* 4H-SiC in P63mc, P on Si's site next to S on C's site, 4H polytype, charge +1, Cs symmetry, atom: the defect's P, with 3 C and 3 Si as neighbours: DFT-r2SCAN single-atom (Einstein) wavenumber (stiffest axis, with all other atoms held) 533 cm-1, single-atom (Einstein) wavenumber (middle axis, with all other atoms held) 529 cm-1, single-atom (Einstein) wavenumber (softest axis, with all other atoms held) 367 cm-1